DFT results

Crystal, Case, Functional, Remark, Migration barrier of the interstitial B (along [2-1-10]) [eV], Migration barrier of the interstitial B (along [01-10]) [eV]
interfacial diffusion of B at the Ru(0001)/TiN(111) coincidence interface with N-terminated TiN, "matched at 16:13 surface cells, rotated by 13.9°, TiN strained by 0.3% and 0.3%", DFT (PBEsol), the same calculation in r2SCAN missed its lab check; an idealized interface, 1.96, 1.96